{"compound": "amorphous InGaZnO4", "system": "O atom (bonded to 3 In at 2.07 to 2.21 Å), defect-free, quenched sample 6", "method": "r2SCAN with semicore states", "remark": "such values missed their lab check; a learned potential made the glass", "quadrupole coupling C_Q of ¹⁷O [MHz]": 4.26}